Calculated properties

Within r2SCAN meta-GGA, N on O's site with added H near the interface of amorphous Al2O3 on amorphous InGaZnO4 (2.7 Å into the amorphous InGaZnO4 from interface 2) (remark: one site in one model; the glass itself may hold the carrier; includes a wider rearrangement of the stack; an unsure charge correction; its depth differs with its charge; the same calculation in HSE06 missed its lab check) is found to have a Fermi level above the amorphous InGaZnO4 VBM at which charge states +4 and +3 have equal formation energy of 0.05 eV and a Fermi level above the amorphous InGaZnO4 VBM at which charge states +3 and 0 have equal formation energy of 1.05 eV.
Within HSE06 hybrid DFT, O vacancy with added H near the amorphous SiO2/amorphous InGaZnO4 interface (model 2) (0.4 Å into the a-SiO2 from interface 1) (remark: one site in one model; a metastable level; this method missed its lab check) is found to have a Fermi level above the amorphous InGaZnO4 VBM at which charge states 0 and -1 have equal formation energy of 2.50 eV.